Calculated properties

Co2PdPt5 (I4/mmm) (+2.4% uniaxial strain along [001]) was studied in HSE (remark: without LO-TO splitting), where its highest phonon wavenumber at q = 0 (without LO–TO splitting) equals 225 cm^-1.
Within rigid-ion Morse (force field), O4SnSr2 (Cmce) (remark: without LO-TO splitting) is found to have a highest phonon wavenumber at q = 0 (without LO–TO splitting) of 870 cm^-1.
Within r²SCAN, IO3Tl (R3m) (remark: without LO-TO splitting) is found to have a highest phonon wavenumber at q = 0 (without LO–TO splitting) of 751 cm^-1.
Within SevenNet-l3i5 (machine-learned potential), Al7As3Bi2P2 (R3m) (remark: without LO-TO splitting) is found to have a highest phonon wavenumber at q = 0 (without LO–TO splitting) of 405 cm^-1.
C5HfSi4 (Cm) was studied in GGA-PBEsol (remark: without LO-TO splitting), where its highest phonon wavenumber at q = 0 (without LO–TO splitting) equals 1047 cm^-1.
Within GGA-PBEsol, ordered Mg0.5Cd0.5S0.25Te0.75 (Cm) ((001)-plane biaxial strain: -3.6%, cell clamped out of plane) (remark: without LO-TO splitting) is found to have a highest phonon wavenumber at q = 0 (without LO–TO splitting) of 351 cm^-1.
Zr4Mo4Al3Ga (Amm2) was studied in PET-OMAD-S (machine-learned potential) (remark: without LO-TO splitting), where its highest phonon wavenumber at q = 0 (without LO–TO splitting) equals 362 cm^-1.
Within GGA-PBEsol, C2Nb2SiW (P63/mmc) (remark: without LO-TO splitting) is found to have a highest phonon wavenumber at q = 0 (without LO–TO splitting) of 662 cm^-1.